DFT results

Formula	Symmetry	System	Theory	Result
rock-salt scandium bismuthide	-	-	BLYP	electronic DOS in a window of about ±0.2 eV centered on the Fermi energy 0.189 states/eV per atom; avg. Fermi velocity v_F 5.418 10⁵ m/s
LaIrNiAs2	P4/nmm, tetragonal	(100) slab, d_slab = 8.7 Å	PBEsol	electronic DOS in a window of about ±0.2 eV centered on the Fermi energy 0.647 states/eV per atom
Li2Zn	R3m, rhombohedral	(11-20) slab, d_slab = 8.5 Å	PBE	electronic DOS in a window of about ±0.2 eV centered on the Fermi energy 0.461 states/eV per atom
MgAg	R-3m, rhombohedral	(11-20) slab, d_slab = 6.0 Å	BLYP	electronic DOS in a window of about ±0.2 eV centered on the Fermi energy 0.387 states/eV per atom
θ-tantalum nitride	-	(11-20) slab, d_slab = 7.3 Å	PBE	electronic DOS in a window of about ±0.2 eV centered on the Fermi energy 0.529 states/eV per atom
FeCo4	C2/m	-	PBEsol	electronic DOS in a window of about ±0.2 eV centered on the Fermi energy 0.992 states/eV per atom; spin polarization ratio near the Fermi energy -64.39 %; largest on-site spin moment 2.487 μB
RuTi	-	(110)-oriented slab, approx. thickness 9 Å, Ta instead of the outermost Ti	r2SCAN	electronic DOS in a window of about ±0.2 eV centered on the Fermi energy 0.531 states/eV per atom
LiPt	P-6m2	-	PBE	electronic DOS in a window of about ±0.2 eV centered on the Fermi energy 0.314 states/eV per atom; avg. Fermi velocity v_F 8.582 10⁵ m/s